DFT results

According to optB86b-vdW, tetragonal RbIrAs (P4/nmm) has a volume of 29.7 Å³ per atom. According to r²SCAN, monoclinic Zn2Al2S5 (P21) has a net moment of 0.00 μB per atom.